Compound & Space group & System & Theory & Remark & Result \\
\hline
GaN & P63mc & ordered alloy with Sc on 1 of 6 Ga sites, wurtzite structure, neutral Ga5ScN6 cell of symmetry P31m, in tension along [0001], other stresses relaxed & GGA-PBEsol & not checked against measurements; earlier instabilities weren't tested & ideal tensile strength (first maximum of the true stress) 29.3 GPa; engineering strain at the peak of the tensile stress–strain curve 14.3 %; change in ideal tensile strength relative to the pure host -12.6 % \\
NiAl (nickel monoaluminide) & Pm-3m & under uniaxial tension along [211], all other stress components relaxed & r²SCAN & - & transverse strain ε⊥ orthogonal to [01-1] and the load under an applied tensile strain of 21.9% -1.0 %; transverse strain ε⊥ orthogonal to [01-1] and the load under an applied tensile strain of 22.5% -0.9 %; transverse strain ε⊥ orthogonal to [01-1] and the load under an applied tensile strain of 23.8% -0.7 %; transverse strain ε⊥ orthogonal to [01-1] and the load under an applied tensile strain of 25% -0.3 % \\